{"formula": "CH3C(C)CHC(CH2)CH3 adsorbed on Ru(0001)", "xc": "rev-vdW-DF2", "sum of net atomic Bader charges over the adsorbate [e]": -0.80, "Δφ on adsorption at 1.02 nm² per adsorbate [eV]": -0.95, "highest harmonic vibrational frequency of the adsorbate [cm^-1]": 3019}
{"formula": "H(ads) on Mo(321) predosed with H to 10.8 atoms per nm²", "case": "1.67 nm² cell", "xc": "rev-vdW-DF2", "sum of net atomic Bader charges over the adsorbate [e]": -0.43, "change in surface work function after adsorption [eV]": 0.02, "highest harmonic vibrational frequency of the adsorbate [cm^-1]": 1304}